| crystal | space group | system | functional | remark | result |
|---|---|---|---|---|---|
| monoclinic HfO2 | - | interstitial hydrogen atom adjacent to a carbon atom occupying an oxygen lattice site, O site surrounded by 3 Hf atoms averaging 2.08 Å away, m_tot(q = +2) = 1 μB, m_tot(q = +1) = 0 μB | DFT-r2SCAN | it has rearranged away from the named sites; one charge is never the lowest (negative U); such energies were too low in their lab check | vertical photoluminescence energy for electron capture at charge +2 1.79 eV; optical ionization energy (vertical) for electron detrapping from charge +1 3.93 eV |
| beta-Si3N4 | P63/m | Re on Si's site, net spin 2 μB at charge +1 and 1 μB at charge 0 | DD-r2SCAN | such values missed their lab check | vertical photoluminescence energy for electron capture at charge +1 3.58 eV; optical ionization energy (vertical) for electron detrapping from charge 0 4.88 eV; classical (Franck-Condon) emission energy for radiative hole capture at charge 0 2.07 eV; vertical excitation energy from the VBM to the defect level, initial charge state +1 3.37 eV |
| 4H-SiC | - | fluorine atom occupying a carbon lattice site, C(k) site, total magnetization 1 μ_B (q = +2) and 0 μ_B (q = +1) | DFT-r2SCAN | one charge is never the lowest (negative U); such energies were too low in their lab check | vertical photoluminescence energy for electron capture at charge +2 1.28 eV; vertical excitation energy from the VBM to the defect level, initial charge state +2 1.33 eV |
| diamond cubic Si | - | interstitial nickel atom adjacent to a substitutional sulfur impurity, overall spin moment 0 μB when the defect charge is +2, 1 μB when it is +1 | DFT-HSE06 | such energies were too low in their lab check | vertical photoluminescence energy for electron capture at charge +2 0.58 eV; optical ionization energy (vertical) for electron detrapping from charge +1 0.78 eV; classical (Franck-Condon) emission energy for radiative hole capture at charge +1 0.36 eV; vertical excitation energy from the VBM to the defect level, initial charge state +2 0.56 eV |
| alpha-quartz SiO2 | P3_221, trigonal | antimony atom occupying a silicon lattice site, overall spin moment 0 μB when the defect charge is +1, 1 μB when it is 0 | DFT-HSE06 | such energies were too low in their lab check | vertical photoluminescence energy for electron capture at charge +1 2.47 eV; optical ionization energy (vertical) for electron detrapping from charge 0 6.20 eV; classical (Franck-Condon) emission energy for radiative hole capture at charge 0 1.62 eV; vertical excitation energy from the VBM to the defect level, initial charge state +1 5.35 eV |
| hexagonal GaN | - | gold atom occupying a gallium lattice site, overall spin moment 3 μB when the defect charge is +1, 2 μB when it is 0 | DD-r2SCAN | such values missed their lab check | vertical photoluminescence energy for electron capture at charge +1 2.18 eV; optical ionization energy (vertical) for electron detrapping from charge 0 3.07 eV; classical (Franck-Condon) emission energy for radiative hole capture at charge 0 0.62 eV; vertical excitation energy from the VBM to the defect level, initial charge state +1 1.51 eV |